Computed values

At the DFT-HSE06 level, Mg on Al's site next to O on N's site in wurtzite AlN in P63mc (charge +1, spin 1/2, about Cs symmetry, nucleus: Mg with 3 N at 1.98 to 2.21 Å and 1 O at 2.02 Å, part of the defect, 2.21 Å from the atom with the most spin) (remark: the isotropic part lacks core polarization) shows an isotropic part of the ²⁵Mg hyperfine tensor of 10.4 MHz and an axial component b of the ²⁵Mg hyperfine tensor (A∥ = A_iso + 2b) of -2.04 MHz.

At the DFT-r2SCAN level, N on O's site next to interstitial Li in α-quartz SiO2 in P3221 (in its lowest form at each charge) (remark: not checked against measurements) shows an E(+/0) - E_VBM of 1.52 eV, a linear pressure coefficient of ε(+1/0) − E_VBM of 22 meV/GPa and a linear pressure coefficient of E_CBM − ε(+1/0) of 71 meV/GPa.

According to DFT-HSE06, the N-H pair (N_As–H_i) in GaAs (charge 0, spin 1/2, about C3v symmetry, nucleus: Ga with 4 As at 2.44 to 2.45 Å, 3.9 Å from the atom with the most spin, mean of 3 alike) (remark: the isotropic part lacks core polarization) has an isotropic hf interaction constant a of ⁶⁹Ga of 124 MHz and an axial hyperfine coupling constant b of ⁶⁹Ga (with A∥ = a + 2b) of 5.66 MHz.

At the DFT-HSE06 level, a near-interface V_Ga-H defect in an Al2SiO5/GaN(0001) stack (3.5 Å deep in GaN, interface 1, Ga-face (0001) GaN/Al2SiO5) (remark: one site in one model; not checked against measurements) shows an E_bind of H (isolated-atom reference, positive = stable against loss of the atom), same charge 0 with and without the atom of 4.86 eV, an E_bind of H (isolated-atom reference, positive = stable against loss of the atom), same charge -1 with and without the atom of 5.06 eV, an E_bind of H (isolated-atom reference, positive = stable against loss of the atom), same charge -2 with and without the atom of 5.07 eV and a H binding energy Eb (free-atom reference, positive if bound, EF at the GaN CBM) of 4.26 eV.

At the LAK on r²SCAN geometries level, an H atom (neighbours Ga at 1.58 Å (which has 4 O); nearest O at 2.46 and 2.54 Å) at an O vacancy holding one H (charge 0; as H on metal; the missing O was bonded to 3 Ga; nearest metals Ga at 1.8 Å, Ga at 2.1 Å, Ga at 2.1 Å, In at 3.2 Å and Ga at 3.4 Å) in amorphous ternary oxide containing indium and gallium in a mole ratio of 1 to 5 (remark: a learned potential made the glass; it may ionize in a larger cell; this form is never the stable one in HSE06) shows an integrated s spin density within the atom's PAW sphere of 0.019 electrons.

According to TASK, an O vacancy with 2 N in place of 2 O beside it near the interface of amorphous SiO2 on amorphous InGaZnO4 (model 2) (0.5 Å into the amorphous InGaZnO4 from interface 2) (remark: one site in one model; a metastable level in HSE06; the glass itself may hold the carrier; involves a charge at which two N have bonded as N2 or its anion; the defect moves or rebonds away from this site; a nearby site is lower; a lower state of another sort isn't counted; includes a wider rearrangement of the stack; an unsure charge correction; the same calculation in HSE06 missed its lab check) has a thermodynamic transition level ε(+5/+4) relative to the valence band maximum of amorphous InGaZnO4 of 0.42 eV.

At the LC-ωPBE level, near-interface Si dangling bond (back bonds: 2 Si, 1 O) in HfSiO4 on Si(001) (0.7 Å into the Si from interface 1, the upper (001) face of Si against HfSiO4, total charge 0, reaction: Si• + H2O → Si-OH + H) (remark: one path at one site in one model; the start was held apart, and is no minimum; the released atom ends up bonded, not free; the path dips below its start; not checked against measurements) shows an initial-state energy relative to the isolated neutral dangling bond and gas-phase H2O of 0.60 eV.

According to rev-vdW-DF2, the transition state for diffusion of H into the Mo(111) surface (1.9 H atoms/nm², between its most stable site up to 2.15 Å deep and that 2.15 to 4.3 Å deep) has a Δr_max (host atoms) of 0.16 Å and a host deformation energy of 0.27 eV.

At the rev-vdW-DF2//r²SCAN+rVV10 level, the etch step (*Ge)2SiCl2 + Cl(g) → (*Ge)SiCl3 + *Ge• (Cl• breaking the Si-Ge back bond, from the Si side; once the site has reacted with 1 Cl2) on Si0.5Ge0.5(100)-(2×1), with one Cl on each dimer atom (at a site where one Si atom starts bonded to Cl at 2.03, Cl at 2.09, Ge at 2.37, Ge at 2.43 Å, 1.22 nm² cell) (remark: r2SCAN+rVV10 missed its lab check on barriers; a higher saddle may lie on the way; includes the strain of a crowded layer; one random arrangement of the alloy; semilocal DFT tends to lower or remove radicals' barriers; the path was followed in a higher electronic state; the saddle covers only a later part of the step; the saddle covers only part of the step; the saddle may be that of another motion) shows a reverse activation energy of 2.07 eV.

At the RPBE level, C substituting for Si at the coincidence interface of tetragonal WSi2(110) with Ta-terminated WC-type TaN(0001) (one solute atom per 0.71 nm², matched at 4:9 surface cells, rotated by 0.2°, TaN strained by 3.1% and 2.3%) (remark: the same calculation in r2SCAN missed its lab check; an idealized interface, with no sites tried inside the TaN; the conductor would break within itself first) shows a Rice-Wang strengthening energy per solute atom (positive = strengthening, negative = embrittling), solute remaining on the WSi2 surface of 0.62 eV.

According to DFT-r2SCAN, Rh dissolved in VN in No. 187 (element-rich limits at μi = μi(pure element) or where a vacancy formation energy reaches zero, other compounds neglected) (remark: not checked against measurements) has a Q_int (equilibrium, V-rich, from the most stable site) of 8.67 eV and a Q_int (equilibrium, N-rich, from the most stable site) of 11.38 eV.

At the r²SCAN+rVV10 level, polar o-HfO2 co-doped on the cation sublattice with Ba (3.12%) and Mo (3.12%) (unstressed, one Hf30BaMoO64 special quasi-random structure, single-domain, long axis labelled 1, positive 3 along the polarization relative to the fluorite parent phase) (remark: not checked against measurements) shows an elastic stiffness constant C44 of 91 GPa, an elastic stiffness constant C55 of 86 GPa and an elastic stiffness constant C66 of 126 GPa.

At the PBEsol ΔSCF on r²SCAN+rVV10 geometries level, a surface Ru atom (bonded to 9 Ru, and to Zn of the adsorbate; 0.1 Å above the adsorbate-free surface's top heavy atom; one of 2 alike) beside intact adsorbed ZnMe2 on bare Ru(0001) (coverage 0.99 per nm²) (remark: its lab check passed, but had no case like this; at best metastable, as a reacted form is lower) shows a BE(Ru 3d5/2) relative to the Fermi edge with single-line experimental calibration of 279.75 eV and a XPS chemical shift of Ru 3d5/2 from the substrate component of -0.24 eV.

According to r²SCAN-D4/SMD//B3LYP-D4 with no outer waters, the aqueous equilibrium [Bi(C2H5NO2)(OH)(H2O)3]²⁺ + C2H4NO2⁻ ⇌ [Bi(C2H4NO2)2(H2O)3]⁺ + H2O (ligand, in any protonation state: glycinate) (remark: the same calculation in ωB97M-V/SMD missed its lab check; the method's mean absolute error on like measurements is 10.1 log units) has a log10 of the complex formation constant at 25 °C of 12.9.

At the ωB97M-V//ωB97X-D3(BJ) level, the gas-phase dissociation Mg(OiPr)2 → Mg(OiPr) + OiPr (remark: not checked against measurements) shows a bond strength (BDE, 0 K) of 4.13 eV.

According to DFT-HSE06, O vacancy in the vicinity of the a-SiO2/a-Al2O3 interface (1.7 Å from interface 1 on the amorphous SiO2 side) (remark: one site in one model; shallow levels aren't counted) has a preferred charge state for a Fermi level at the valence band top of amorphous Al2O3 of 2 e and a q(EF = E_CBM), a-Al2O3 of 0.00 e.

At the r²SCAN on r²SCAN+rVV10 geometries level, a Mo atom (in C12H31MoN4; bonded to 4 N, and to O of the surface) of reacted Mo(NtBu)2(NMe2)2 (turned into C12H31MoN4 (with H from the slab, on O)) on Si(100)-(2×1) with every dimer capped by one OH and one H, the OH groups aligned on one side of the row (coverage 0.42 × 10¹⁴ cm⁻²) (remark: the surface is metastable, as it has a lower form; other products may be lower; less sure, as electrons probably drifted into a level that the hole pulls down) shows a Q_Bader of Mo (final state, incl. core-hole charge) of 1.99 e and a Bader electrons gained by the adsorbate upon core-hole creation (overestimates the charge transfer) of 0.33.

At the r²SCAN+rVV10 level, a slab of Pca2_1 Hf0.5Zr0.5O2(001) in contact on both sides with the (001) surface of short-circuited nickel electrodes (10 cation layers thick, ordered cation sublattice, fcc Ni matched to the film's in-plane cell, single-domain model with abrupt interfaces, polarization taken relative to cubic fluorite, P-tail interface) (remark: not checked against measurements) shows a distance between the film's outermost cation plane and the first electrode plane of 2.76 Å, a Δz_buckling (first electrode layer) of 0.35 Å, an areal Bader charge density of the nearer half of the electrode of 2.20 e/nm², a mean magnetic moment in the electrode's first plane of 0.79 μB, an average Bader charge of the film's outermost O atoms of -1.23 e and a maximum protrusion of film oxygen beyond the film's outermost cations of 1.27 Å.

According to LC-ωPBE-D3(BJ)/SMD//B3LYP-D4, Ge–Ge scission by F⁻ in aqueous media (germanium modeled as the Ge(GeH3)(OH)F–GeH3 cluster) (associative attack at 1 molar etchant, with 3 more water molecules included explicitly) (remark: this method missed its lab check; ωB97M-V's barriers for Ge and SiGe are far above those from measured etch rates) has a ΔG‡(25 °C, largest rise from reactants or any earlier minimum) of 149.3 kJ mol⁻¹ and a log10 of the pseudo-first-order Eyring rate constant per bond in s⁻¹ at 25 °C and 1 mol/L etchant of -13.4.

At the rev-vdW-DF2 level, an ordered monolayer of the thiol C11H22S (R-SH → RS* + H*, R = undec-10-enyl, H* on a surface anion) on uncoated wurtzite-phase ZnO (10-10) (molecular coverage 3.98 nm⁻², 2 per periodic cell) shows a number of gauche defects in the chains of 0 per cell, a number of adsorbate–surface bonds averaged over the molecules of 1.5 per molecule and a bond length ⟨r(S_mol–Zn_surf)⟩ of 2.34 Å.

According to rev-vdW-DF2 on r²SCAN+rVV10 geometries, the reaction Mg-O + NH3 → Mg-NH2 + H-O of one molecule with one Mg-O bond in amorphous MgSiO3 network (single typical site, bond length 1.96 Å, first shell of target Mg: 4 O, of leaving O: 1 Si and 3 Mg, angles to the bond at O: 90°, 95°, 156°) (remark: barely checked against measurements; a learned potential made the glass; other bonds change too; probably about 0.2 eV too low, to judge by coupled cluster on molecules; the search is unsure in glasses with a metal; the attacked bond doesn't fully break) has a barrier height ΔE‡ relative to the infinitely separated molecule and glass of 2.22 eV and an activation energy Ea from the lowest-energy pre-reaction state at the bond of 1.34 eV.

According to r²SCAN+rVV10, a hydrogen adatom on palladium (100) (remark: this method missed its lab check on barriers; the slab's magnetism may be an artefact) has an adatom migration barrier for hopping in the most favorable direction of 0.038 eV.

At the r²SCAN+rVV10 level, a short-circuited Pt(111)/wurtzite Al0.67Sc0.33N(0001)/Pt(111) capacitor (8 cation planes thick, ordered alloy with zigzag chains of the rarer cation, fcc Pt strained to fit the film, single domain, with 1/3 F added for each outermost cation at its top interface, polarized toward the top interface) (remark: not checked against measurements) shows a top-interface n-type SBH change from its stoichiometric value of -1.29 eV.

According to transition-state theory on r²SCAN+rVV10 with PBEsol's prefactor, a single adatom of Au at a step of type A (square microfacet) on Ti(0001) (remark: this method missed its lab check on barriers; only a scale, as the barrier is under 3 kT) has a k_terrace per path for hopping (T = 100 °C) of 1e+11 s⁻¹, a k_terrace per path for hopping (T = 250 °C) of 2.2e+11 s⁻¹ and a k_terrace per path for hopping (T = 400 °C) of 3.4e+11 s⁻¹.

At the rev-vdW-DF2 level, the band of the Hf-Cl stretch of Cl bonded to Hf (one mode per cell) at the reacting site after the step O-HfCl3* + H2O → O-HfCl2(OH)* + HCl (earlier: HfCl4 binds at O-H and loses Cl as HCl) on hydroxylated monoclinic ZrO2(-111), with 4.5 bridging OH per nm² (1.3 nm² cell) (remark: the product may have lower forms) shows an average bond length for the stretching mode of 2.389 Å.

According to binary-encounter-Bethe (BEB) theory on G0W0 levels//ωB97X-D3(BJ), gaseous SO2I2 (name: diiododioxosulfur) (remark: not checked against measurements) has an electron energy at the peak of the ionisation cross section of 68 eV.

At the DD-r²SCAN level, C on O's site in HfO2 in Pca21 (on the O site with 4 Hf neighbours at a mean 2.18 Å, net spin 0 μB at charge +4 and 1 μB at charge +3, in a metastable form at charge +4) (remark: it has rearranged away from the named sites) shows a mass-weighted lattice relaxation ΔQ between the +4 and +3 charge states of 3.54 amu^½ Å and a largest single-atom relaxation between charge states +4 and +3 of 0.21 Å.

At the RPBE//rev-vdW-DF2 level, the reaction Hf(NH3)CpCl3* → HfCpCl3* + NH3* on Hf/N-terminated HfN(100) (remark: an adsorbate's ring lies on the surface, and has nearly left its metal; the barrier may be far too high, as the path may not begin at the reactant's lowest pose) shows an activation barrier relative to the adsorbed reactant of 0.68 eV.

At the r²SCAN+rVV10 level, the band of the bend of OH bonded to Ga and In (mixed with the Al-O stretch of O bonded to Al and two Zn; the 3rd highest in wavenumber of 3 such; one mode per cell) at the reacting site after the step O-H* + O-AlCl2* → (O)2AlCl* + HCl (earlier: AlCl3 monomer binds at O-H and loses Cl as HCl) on amorphous InGaZnO4 with 6.9 OH per nm² (1.2 nm² cell) (remark: not checked against measurements; one small patch, and a learned potential made the glass; other bonds also changed, which the equation doesn't show; the product may have lower forms) shows an IR band intensity per simulation cell (electric field along the surface normal) of 0.0 km/mol.

According to r²SCAN+rVV10, B1-phase Zn0.67Mg0.33O with Ca occupying 16.7% of cation sites (stress-free, Zn24Mg16Ca8O48 SQS supercell, one configuration) has an effective CN of O of 5.7 and an average length of bonds to O of 2.151 Å.

At the PW6B95-D3(BJ)//ωB97X-D3(BJ) level, the gas-phase abstraction Ga(CH3)3 + F → Ga(CH2)(CH3)2 + HF (remark: the same calculation in ωB97M-V missed its lab check on activation energies; the saddle lies below the separated products) shows a H(TS) − H(separated reactants) at 298 K on the doublet (S = 1/2) surface of -154.1 kJ mol⁻¹.

At the rev-vdW-DF2 level, the dissociation step *RhCl(PF3)2 → *RhCl(PF3) + *PF3 on B/Rh(211) with 11.2 B atoms per nm² already on the surface (lateral cell area: 1.78 nm²) (remark: this method missed its lab check on clean surfaces' barriers; the surface itself rearranges; a bond is so stretched that an adsorbate may be little more than its pieces; it may split as it lands) shows an activation barrier relative to the adsorbed reactant of 0.08 eV.